Computed values

r2SCAN+rVV10 gives zinc-blende CuCl (F-43m) a formation energy of -0.6 eV atom⁻¹. As measured, it has a formation enthalpy of -134.7 kJ/mol (zincblende, 298 K). r²SCAN predicts that Zr6Ni20P13 (P-6) has a formation energy of -0.9 eV atom⁻¹.